rock-salt CaS in Fm-3m by PBE -> electron band mass 0.41 m₀
In2GaN3 in P-3m1 by r2SCAN -> electron band mass 0.11 m₀
CdZnS2 in P63mc by rev-vdW-DF2 -> electron band mass 0.14 m₀
antifluorite Na2Te by PBEsol -> electron band mass 0.21 m₀
tetragonal GaAl2N3 in I4/mmm, -2.25% biaxial strain in the (100) plane by r2SCAN (remark: doubtful) -> electron band mass 0.51 m₀
NaNbN2 in R-3m by r2SCAN -> electron band mass 0.63 m₀
cubic CaF2 in Fm-3m, at 10 GPa by PBEsol -> electron band mass 0.56 m₀
rhombohedral ZnGeN2 in R-3m, +1.2% biaxial strain in the (0001) plane by PBE -> electron band mass 0.45 m₀
w-AlN, +2% biaxial strain in the (0001) plane, other dimensions held by PBEsol+D3 -> electron band mass 0.29 m₀
tetragonal Al3PSb2 in I-4m2 by PBE -> electron band mass 0.18 m₀
rhombohedral ZrSiC2 in R3m, +2.25% uniaxial strain along [0001], other dimensions held by mBJ -> electron band mass 0.54 m₀
tetragonal ordered Ga0.25Al0.75As in I-42m by PBE+D3 (remark: doubtful) -> electron band mass 0.11 m₀